Formula; System; Functional; Remark; Result
O vacancy with added 2 H near the interface of orthorhombic Hf0.5Zr0.5O2(100) on amorphous SiO2; in o-Hf₀.₅Zr₀.₅O₂, 0.3 Å away from interface 1; HSE06; one site in one model; M_tot (spin) for charge state 0 0.00 μB
gas-phase dissociation Mo(NtBu)Cl2⁻ → MoCl2 + NtBu⁻; -; ωB97M-V//ωB97X-D3(BJ); "not checked against measurements; a ground state's spin is unsure"; dissociation energy D_0 6.10 eV